Simulation summary

[PBEsol] Rh in No. 225, solute element Mn at the (111)-oriented free surface, unreconstructed, with the B step (close-packed, with a triangular microfacet), on the vicinal (332) surface with terraces 12.3 Å wide, one Mn per 8.0 Å of step, with Mn in place of a top-layer Rh atom at the step's foot: height above the unrelaxed step edge = -2.14 Å, offset from the unrelaxed step edge towards the lower terrace = 0.80 Å, shortest Mn-Rh distance = 2.56 Å
[PBE0-D3(BJ)//ωB97X-D3(BJ)] gas-phase abstraction Nb((CH3)3CN)(N(CH3)2)3 + CH3 → Nb((CH3)3CN)(CH3NCH2)(N(CH3)2)2 + CH4 (remark: the same calculation in ωB97M-V missed its lab check on transition metals' reaction enthalpies): reaction enthalpy at 298 K = -69.7 kJ/mol
[r2SCAN + transition-state theory with a kT/h prefactor] gallium dangling bond back-bonded to three arsenic atoms near the interface of Al2O3 with the (110) surface of In0.5Ga0.5As, 1.2 Å into the In0.5Ga0.5As from interface 1, the upper (110) face of In0.5Ga0.5As against Al2O3, total charge -1, reaction: Ga-H + H in a bond of the channel → bare Ga + H2 (remark: one path at one site in one model; the bonds that change differ from those named; not checked against measurements): log10 of the zero-point-corrected forward rate per second (at 125 °C) = 3.4, log10 of the zero-point-corrected forward rate per second (at 400 °C) = 7.5, log10 of the zero-point-corrected reverse rate per second (at 125 °C) = 3.1, log10 of the zero-point-corrected reverse rate per second (at 400 °C) = 7.3
[r2SCAN+rVV10] a bilayer of MoSSe (S-Mo-Se from the bottom) on MoSSe (Se-Mo-S from the bottom) in AbA BcB stacking, under a vertical pressure of 1 GPa, sites lettered from the bottom, anions in capitals (remark: not checked against measurements): electron transfer from the lower layer to the upper = 2.74 ×10¹² cm⁻²
[HSE06] wurtzite AlN in P63mc, C on N's site next to Zr on Al's site, charge +1, spin 1/2, about C3v symmetry, nucleus: N with 4 Al at 1.90 to 1.96 Å, 5.08 Å from the atom with the most spin: isotropic ¹⁴N hyperfine coupling a = 0.97 MHz, axial ¹⁴N hyperfine coupling b (A∥ = a + 2b) = 0.60 MHz, quadrupole coupling eQVzz/h of ¹⁴N = 0.55 MHz, field-gradient asymmetry η = 0.00, net spin on the atom (in its Voronoi cell) = 0.011 electrons, net p spin on the atom (in its PAW sphere) = 0.008 electrons
[r2SCAN ΔSCF on r2SCAN+rVV10 geometries] adsorbate-free Co (0001) facet, C atom (bonded to 3 H and C) of intact adsorbed BuOH, coverage 1.19 per nm² (remark: not checked against measurements): initial-state part of the C 1s shift (relative to C bonded to 3 H and C in gaseous BuOH, after adding the adsorbate-free surface's work function) = 1.19 eV
[DD-PBE0 on HSE06 geometries] monoclinic HfO2 in No. 14, Nb dopant on a Hf site (Nb_Hf), charge 0, spin 1/2, about C1 symmetry, nucleus: Hf with 7 O at 2.03 to 2.26 Å, 3.28 Å from the atom with the most spin (remark: hardly checked against measurements for such a metal; the isotropic part lacks core polarization): isotropic ¹⁷⁷Hf hyperfine coupling a = 7.51 MHz, axial ¹⁷⁷Hf hyperfine coupling b (A∥ = a + 2b) = 0.30 MHz
[r2SCAN on PBEsol geometries] structurally amorphous Ta48Al12N40, melt-quenched (remark: a learned potential made the glass): density of states at the Fermi level = 0.34 states/(eV atom)
[HSE06 on r2SCAN geometries] amorphous In-Ga mixed oxide with a molar In-to-Ga ratio of 1:2, O atom (bonded to 1 In and 2 Ga; 3.16 Å from the defect) at an O vacancy (charge 0; the missing O was bonded to 2 In and 1 Ga; nearest metals Ga at 1.4 Å, In at 2.1 Å, In at 2.5 Å, Ga at 2.9 Å and Ga at 3.3 Å) (remark: such values missed their lab check; a learned potential made the glass): quadrupole coupling C_Q of ¹⁷O = 5.96 MHz
[r2SCAN] amorphous In-Zn oxide (In:Zn = 1:1), O atom (bonded to 2 In and 2 Zn; 2.82 Å from the defect) at interstitial H (charge -1; as H on metal; nearest metals Zn at 1.7 Å, Zn at 1.8 Å, Zn at 2.8 Å, Zn at 3.1 Å and In at 3.5 Å) (remark: not checked against measurements; a learned potential made the glass; usually not the lowest form at this charge; without the cell's charged background, about 0.2 eV higher per unit of positive charge; with the core hole its sign may differ): initial-state O 1s binding-energy shift (relative to its element's mean in the defect-free film) = 0.27 eV, initial-state O 1s binding-energy shift (relative to the same atom without the defect) = -0.14 eV
[rev-vdW-DF2] OH-terminated α-cristobalite SiO2(101) with 4.9 single Si-OH groups per nm², band of the bend of OH bonded to Hf and Sn (mixed with the bend of OH bonded to Si; the higher in wavenumber of 2 such; one mode per cell) at the reacting site after the step Sn-O-H* + HfCl4 → Sn-O-HfCl3* + HCl (earlier: SnCl4 binds at O-H and loses Cl as HCl, then H2O replaces the grafted group's Cl with OH, releasing HCl (three times)), 1.6 nm² cell (remark: such values missed their lab check in r2SCAN+rVV10; the product may have lower forms): harmonic wavenumber = 844 cm-1
[r2SCAN molecular dynamics] GaN in P63mc, recoiling Ga atom, wurtzite structure, bonded to 4 N, 192-atom cell at 0 K, kicked about 3° off [10-10], 59° from pointing at a bonded neighbour, on a line that passes 0.6 Å from the N atom 3.7 Å ahead, one trajectory after a recoil of 51.4 eV: distance of the struck atom from its site (at 57.77 fs) = 4.18 Å, distance of the struck atom from its site (at 87.71 fs) = 4.63 Å, distance of the struck atom from its site (at 129.51 fs) = 4.73 Å, distance of the struck atom from its site (at 195.94 fs) = 4.73 Å, distance of the struck atom from its site (at 291.35 fs) = 4.77 Å, distance of the struck atom from its site (at 434.03 fs) = 4.57 Å
[r2SCAN+rVV10] initially bare tetragonal SrTiO3(001), TiO2-ended, after replacing 5.0 O per nm² by 2 Br each, 1.21 nm² cell (remark: a rebuilt layer, which a real surface needn't reach): mean Bader charge (added Br bonded to 2 Sr and 1 Ti) = -0.68 e, mean Br-Ti bond length (added Br bonded to 2 Sr and 1 Ti) = 2.631 Å, mean Br-Sr bond length (added Br bonded to 2 Sr and 1 Ti) = 3.031 Å
[r2SCAN with HSE06 band edges] alpha-quartz GeO2, interstitial Ag atom (Ag_i), with the pure elements as reservoirs (remark: a lower state may be missing; not checked against measurements): formation energy with Fermi level in mid gap = 0.86 eV, most stable charge with Fermi level in mid gap = 1 e
[PBEsol] substitutional P on Si sites at the (101) twin boundary of C54-TiSi2, one solute atom per 0.80 nm², with a the shortest axis and c the longest (remark: not checked against measurements): Rice-Wang change in the work of separation per solute atom (negative if embrittling) (solute at its most stable site on either fracture surface) = -0.41 eV
[r2SCAN+rVV10] diamond(111), with one H on each top C atom, after replacing 1.1 H per nm² by Cl, reaction H(surface) + HCl(g) → Cl(surface) + H2(g), 0.88 nm² cell (remark: this method missed its lab check on metals): mean reaction energy (from zero up to this coverage) = 0.60 eV